Simulation summary

When Fe3GaN (space group #166) is calculated with r2SCAN, the energy of formation is -0.09 eV per atom.